KYSiS4 in P21, Ba substituting for Y, 1 in 4 / LDA / calculated maximum gap around the Fermi energy: 2.599 eV / calculated HOMO-LUMO energy gap ΔEHL: 0.000 eV
orthorhombic MgCdSe2 in Pmc21, neutral Se vacancy (site 1 of 2), periodic cell with 32 atoms / BLYP+D3 / calculated maximum gap around the Fermi energy: 2.011 eV / calculated HOMO-LUMO energy gap ΔEHL: 2.011 eV
tetragonal SrAuZn2Ga in I4mm, neutral Au-on-Zn antisite defect, vs. pure elements, 25 atoms/cell / optB88-vdW (remark: doubtful: it includes the strain energy of another functional's geometry) / ΔEf: -0.28 eV
tetragonal Ta3VW4 in P4/mmm, (110) surface, 9.0 Å slab / r2SCAN+D3(BJ)-ATM+SOC (remark: doubtful: it includes the strain energy of another functional's geometry) / surface energy σ: 3.34 J/m²
trigonal Ba2MgSn6 in P-3m1, (10-10) surface, 18.0 Å slab / r²SCAN / calculated bandgap: 0.00 eV
tetragonal Mn4CuAl5 in P4/mmm, (110) surface, 5.8 Å slab / HSE (remark: doubtful: it includes the strain energy of another functional's geometry) / surface energy σ: 1.27 J/m²
Pb3SnSe4 in P4/mmm / HSE / cell parameter a: 4.335 angstrom / length of lattice vector c: 12.30 angstrom / mass per unit volume: 7.588 g/cm³ / mean nearest-neighbour distance: 3.048 angstrom / minimum atomic pair distance r_min: 3.030 angstrom
LaCrF6 in Fm-3m / r2SCAN+rVV10 / magnetization M: 0.38 Bohr magnetons per atom
monoclinic InGaAl2N4 in Pm, neutral N vacancy (site 1 of 8), vs. pure elements, 32 atoms/cell / r2SCAN+D4 (remark: doubtful: it includes the strain energy of another functional's geometry) / ΔEf: 5.08 eV
eulytine-type Bi4Ge3O12, Mg-on-Ge substitution, on 1 of 6 sublattice sites / DD-r2SCANH / calculated maximum gap around the Fermi energy: 4.158 eV / calculated HOMO-LUMO energy gap ΔEHL: 1.140 eV / net magnetic moment of the simulation cell (spin only): 2 Bohr magnetons / largest local magnetic moment (spin contribution): 0.178 Bohr magnetons; vs experiment: undoped Bi4Ge3O12 (eulytite, I-43d): band gap 4.1 eV (298 K, approximate)
rhombohedral TiP2S6 in R3, sheet, 2L / rVV10 / ionization potential (IP): 6.49 eV
monoclinic SrMgCuF8 in Cm / mTASK / largest local magnetic moment (spin contribution): 0.738 Bohr magnetons
Nb5Cr4Fe in P4/mmm / PET-OMat-S (machine-learned potential) / modulus of rigidity (Hill average): 49.82 GPa / Young's modulus (Voigt–Reuss–Hill average): 137.6 GPa / elastic stiffness c11: 310.6 GPa / elastic stiffness c12: 133.8 GPa / elastic stiffness c13: 129.4 GPa / elastic stiffness c33: 322.4 GPa
monoclinic Na2Cu2CrTe4 in C2/m, (010) surface, 4.0 Å slab / GGA-PBEsol / magnetization M: 0.22 Bohr magnetons per atom
Cu4MnTe4 in I-42m / LDA / density of states N(E) averaged over approximately EF ± 0.4 eV: 0.472 states/eV per atom / spin polarisation near the Fermi level: 32.51 % / largest local magnetic moment (spin contribution): 3.481 Bohr magnetons
tetragonal BaIn2Te4 in I422, (100) surface, 4.2 Å slab / LDA / ionization potential (IP): 5.56 eV
cubic Ca3PBr3 in Pm-3m / GGA-PBEsol / volume: 27.9 Å³/atom
rhombohedral Ca3Ni7Ge2 in R-3m / HSE / volume: 15.2 Å³/atom
Pb4SnSe4Te in R-3m / PET-MAD-S 1.6 (machine-learned potential) / modulus of rigidity (Hill average): 22.37 GPa / Young's modulus (Voigt–Reuss–Hill average): 57.65 GPa / elastic stiffness c11: 73.65 GPa / elastic stiffness c12: 25.36 GPa / elastic stiffness c13: 37.01 GPa / elastic stiffness c33: 62.90 GPa
La4Te7 in Cmm2, Br substituting for Te (5-fold site), 1 in 21 / HISS / density of states N(E) averaged over approximately EF ± 0.4 eV: 0.137 states/eV per atom
orthorhombic W2ReO9 in Cmmm, Ta-on-W substitution, on 1 of 4 sublattice sites / optB88-vdW (remark: doubtful: it includes the strain energy of another functional's geometry) / substitution energy E_sub: -1.88 eV
tetragonal Pd3Sn in I4/mmm, neutral Sn vacancy, periodic cell with 32 atoms / GGA-PBEsol / density of states N(E) averaged over approximately EF ± 0.4 eV: 0.512 states/eV per atom
Cu3Au-type NbIr3, Bi-on-Ir substitution, on 1 of 24 sublattice sites / HSE / substitution energy E_sub: 3.53 eV
monoclinic Mg4Zn8S11N in Cm / r²SCAN / cell parameter a: 10.73 angstrom / lattice parameter b: 7.630 angstrom / length of lattice vector c: 11.54 angstrom
Hf2Zr3N5 in I4/mmm, (001) surface, 11.3 Å film / r²SCAN (remark: doubtful) / workfunction: 2.23 eV
orthorhombic NaLi2AsO4 in Pmn21, (110) surface, 8.4 Å slab / TM (remark: doubtful: it includes the strain energy of another functional's geometry) / surface energy σ: 0.57 J/m²
hexagonal CaCuBi in P63mc, (10-10) surface, 15.9 Å slab / HSE (remark: doubtful) / calculated bandgap: 0.22 eV
Ba2CoN2, (001) film, thickness: approx. 13 Å, indexing: ordered cell, substitution: P for outermost N / HSE (remark: doubtful) / ionization potential (IP): 1.31 eV
hexagonal BaPt2Au3 in P6/mmm, neutral Pt vacancy, vs. pure elements, 36 atoms/cell / r²SCAN / ΔEf: 0.25 eV
monoclinic Si2C in Cm / HSE / density of states N(E) averaged over approximately EF ± 0.4 eV: 0.092 states/eV per atom
trigonal BeZn2Te3 in P3m1 / GGA-PBEsol / volume: 26.0 Å³/atom
Nb8Fe in Fmmm, (001) surface, 6.8 Å film / r²SCAN / magnetization M: 0.24 Bohr magnetons per atom